First-principles data

DFT-LDA predicts that WMo$_2$S$_5$Te (Cm, monoclinic) has an electron effective mass of 0.55 m_e. BEEF-vdW gives BaCaOTe (P63mc) an electron effective mass of 0.36 m_e. GLLB-SC predicts that ordered MgSe$_{0.5}$Te$_{0.5}$ (R-3m, rhombohedral) has an electron effective mass of 0.29 m_e. GGA-PBEsol predicts that LuSbO$_4$ (I4$_1$/a, tetragonal) has an electron effective mass of 0.33 m_e. vdW-DF3-opt1 predicts that Rb$_2$Ca$_2$PAs (P4mm, tetragonal) has an electron effective mass of 0.25 m_e. r²SCAN predicts that CdInGaSe$_2$Te$_2$ (C2, monoclinic) has an electron effective mass of 0.16 m_e. r2SCAN+D3(BJ) predicts that Al6P2AsSb3 (P3m1) has an electron effective mass of 0.26 m_e. r²SCAN gives K$_2$PdF$_3$Cl (Amm2, orthorhombic) (remark: doubtful) an electron effective mass of 1.69 m_e.